Within HSE, the complex formed by a substitutional sulfur impurity at the nitrogen site and a substitutional lithium impurity at the aluminum site in 2H-AlN (charge +2, spin 3/2, about C3v symmetry, nucleus: Al with 4 N at 1.85 to 1.94 Å and 1 Li at 2.58 Å, 1.94 Å from the atom with the most spin, mean of 3 alike) (remark: the ground state is unsure; the isotropic part lacks core polarization) is found to have a principal ²⁷Al hyperfine coupling of smallest magnitude of -5.88 MHz, a principal ²⁷Al hyperfine coupling of second-largest magnitude of -8.44 MHz and an aluminum-27 A-tensor principal value with the largest magnitude of -8.55 MHz.